{"formula": "hydroxylated monoclinic HfO2(-111), with 2.3 terminal OH and 2.3 bridging OH per nm²", "case": "Hf atom (in C6H18HfN3; bonded to 3 N, and to 2 O of the surface) of the adsorbed product of the step O-H* + HfCp(NMe2)3 → O-Hf(NMe2)3* + CpH, coverage 0.76 per nm²", "xc": "r²SCAN on r²SCAN+rVV10 geometries", "remark": "the product may have lower forms", "atoms-in-molecules (AIM) charge on Hf in the ground state [e]": 2.42, "Bader charge on Hf in the core-hole state, including the charge of the hole [e]": 2.46, "increase in the adsorbate's Bader electron population with the core hole (an overestimate of the charge transfer)": 0.37}